Simulation summary

Ni (space group Fm-3m), P–vacancy complex, ferromagnetic, vacancies in equilibrium, under 1 bar of P2, if no compound forms by PBEsol on rescaled RPBE geometries (remark: not checked against measurements; beyond the dilute limit, so only a formal value) => log10 of the phosphorus solubility (atoms per host atom) at 100 °C 29.8, log10 of the phosphorus solubility (atoms per host atom) at 400 °C 14.8, log10 of the phosphorus solubility (atoms per host atom) at 800 °C 7.9